DFT results

DD-PBE0 on HSE06 geometries predicts that N on O's site next to Si on Zr's site in monoclinic ZrO2 (space group P21/c) (charge 0, spin 1/2, on the O site with 4 Zr at a mean 2.21 Å, about C1 symmetry, nucleus: Zr with 6 O at 2.03 to 2.26 Å and 1 N at 2.46 Å, 2.46 Å from the atom with the most spin) (remark: this charge is never the stable one; the isotropic part lacks core polarization) has an axial ⁹¹Zr hyperfine coupling b (A∥ = a + 2b) of -2.93 MHz.